BaCa2Ag2Ga2 [R-3m] / r2SCAN / theoretical energy band gap 0.00 eV
monoclinic CaCs2Mn2Te4 [C2/m] / PET-OMat-S (machine-learned potential) (remark: not the ground state) / E_f -0.87 eV per atom